First-principles data

We ran HSE06 on a Si dangling bond (backed by two Si and one O) near the interface of HfSiO4 on Si(001) (0.6 Å into the Si from interface 2, the lower (001) face of Si against HfSiO4, total charge -1, reaction: Si-H + H in a bond of the channel → bare Si + H2) (remark: one path at one site in one model; the bonds that change differ from those named; this method missed its lab check) and found that its energy of the initial state relative to the neutral dangling bond alone, H2 in the gas and an electron at the conduction edge of Si is -0.63 eV, its energy of the transition state relative to the neutral dangling bond alone, H2 in the gas and an electron at the conduction edge of Si is 0.67 eV and its energy of the final state relative to the neutral dangling bond alone, H2 in the gas and an electron at the conduction edge of Si is 0.20 eV.